DFT results

bare GaAs(110), surface As atom (bonded to H and 3 Ga; 0.4 Å below the adsorbate-free surface's top heavy atom) beside the adsorbed product of the step H2O → OH* + H* (H2O dissociates at a bond to H), coverage 0.74 per nm² by PBEsol ΔSCF on r2SCAN+rVV10 geometries (remark: its lab check passed, but had no case like this; the product may have lower forms) -> ΔEB(As 3d5/2) relative to the substrate line 0.51 eV
bare InAs(110), surface As atom (bonded to 3 In, and to Mo of the adsorbate; 0.4 Å below the adsorbate-free surface's top heavy atom) beside the adsorbed product of the step MoO2Cl2 → MoO2Cl* + Cl*, coverage 0.64 per nm² by r2SCAN ΔSCF on r2SCAN+rVV10 geometries (remark: its lab check passed, but had no case like this; the product may have lower forms) -> ΔEB(As 3d5/2) relative to the substrate line 0.56 eV, As 3d5/2 core-level shift excluding final-state screening, relative to the same line of the substrate 0.39 eV, final-state component of the As 3d5/2 CLS (referenced to the substrate line) 0.17 eV